Tl2PbI2Cl2 [Cm] was studied in HSE06 hybrid DFT (remark: doubtful), where its m_h* (harmonic average over directions) equals 2.271 m0. Within HSEsol, ordered RbI₀.₅Cl₀.₅ [Amm2, #38] is found to have a m_h* (harmonic average over directions) of 1.701 m0, a Hill-averaged shear modulus G_H of 6.03 GPa, a VRH-averaged elastic modulus E of 15.57 GPa, an ω_max(Γ) of the simulation cell of 114.1 cm^-1, a ν_H of 0.291 and an isotropic aggregate V_P of 2.480 km s⁻¹. BaCdOSe [P63mc] was studied in r2SCAN meta-GGA (remark: doubtful: two programs disagree under PBEsol), where its m_h* (harmonic average over directions) equals 0.474 m0. NaCaScF₆ [P3, #143] was studied in r2SCAN meta-GGA (remark: doubtful), where its m_h* (harmonic average over directions) equals 4.652 m0.